First-principles data

Compound; Space group; Functional; Total magnetic moment per atom [μB per atom]
GaAg2Ca; Pnma, No. 62; r²SCAN; 0.0
type-I clathrate Na4Si23; -; r²SCAN; 0.0
V4MgSe8; F-43m, No. 216; r²SCAN; 0.5
GaSc4S3; P6_3/mmc, No. 194; r²SCAN; 0.0
CoMgF6; R-3, No. 148; HSEsol; 0.0
BeHgS2; I-42d, No. 122; r²SCAN; 0.0
Hf3YN4; C2/m, No. 12; r²SCAN; 0.0
Cd2Si2As3P; C2; HSE; 0.0